Crystal	System	Method	Remark	Bader charge of Ir (ground state) [e]	Bader charge of Ir (with the core hole, counting its charge) [e]	Range of the initial-state Ir 4f7/2 shifts over the like atoms (highest less lowest) [eV]
Ir(111) (clean surface)	surface Ir atom (bonded to 9 Ir, and to 2 C of the adsorbate; level with the adsorbate-free surface's top heavy atom; one of 3 alike) beside reacted Ru(EtCp)2 (split into C14H17Ru (on Ir) and H (on Ir)), θ = 0.98 nm⁻²	r2SCAN on r2SCAN+rVV10 geometries	other products may be lower	0.11	-0.06	0.24